First-principles data

RuP4 in P41212, no. 92, temperature: 300
functional: derived from AMSET without the carriers' screening of phonons (r2SCAN's bands fitted to HSE06's, with spin-orbit coupling), and from the phonons' Boltzmann equation (r2SCAN)
ZT_max (p-type, T = 600 K, κph scaled from 300 K): 0.46

VNbCrO6 in P312, no. 149
functional: r2SCANh
enthalpy of formation: -2.70 eV/atom

BaCs2SiTe4 in P212121, no. 19, temperature: 300
functional: Boltzmann equation in PET-MAD, on a structure that the potential relaxed and DFT didn't
mean lattice thermal conductivity κL at 300 K (BTE, machine learning potential): 0.23 W/mK
largest eigenvalue of the κl tensor at 300 K (MLIP + BTE): 0.23 W/mK
lattice thermal conductivity along the least conductive direction at 300 K (BTE, machine-learned potential): 0.22 W/mK
max-to-min anisotropy ratio of the phonon thermal conductivity at 300 K from BTE calculations with a machine-learned force field: 1.04
direction-averaged LTC in the isotopically pure limit at 300 K (MLP-based phonon BTE): 0.23 W/mK
mean relative phonon linewidth at 300 K (BTE, machine-learning potential): 5.42 %

Sc2B2S in P-6m2, no. 187
functional: r2SCAN
mass density: 3.69 g/cm³
formation energy with respect to competing phases: 84 meV atom⁻¹
electronic DOS g(EF): 0.39 per eV per atom

Al2Si2O7 in P21/c, no. 14
functional: HSE06
calculated direct band gap: 7.12 eV
mass density: 3.22 g/cm³
formation energy with respect to competing phases: 49 meV atom⁻¹
lab value: Al2Si2O7 (metakaolinite): density 2.6 g/cm³ (298 K)

Pd2Fe3 in I4/mmm, no. 139
functional: r2SCAN
enthalpy of formation: -0.08 eV/atom

Ra6BaIr2Te2 in P-3m1
functional: r2SCAN+rVV10
calculated energy gap: 0.00 eV

NbTi in Cmmm, no. 65
functional: r2SCAN
enthalpy of formation: 0.05 eV/atom